We ran LAK on r2SCAN geometries on a Ga atom (bonded to 4 O; to 5 O without the defect; 2.21 Å from the defect) at an O vacancy (charge 0; the missing O was bonded to 2 Ga and 1 Zn; nearest metals In at 2.1 Å, Zn at 2.1 Å, Ga at 2.2 Å, Ga at 2.9 Å and In at 3.2 Å) in InGaZnO4 (amorphous) (remark: such values missed their lab check; a learned potential made the glass; the sign means little, as η is near 1) and found that its quadrupole coupling C_Q of ⁷¹Ga is -9.2 MHz.